Formula & Space group & Theory & Theoretical least direct gap with spin-orbit coupling [eV] \\
\hline
zirconium iridium bismuth antimonide Zr2Ir2BiSb & #6 & DFT-r2SCAN & 1.07 \\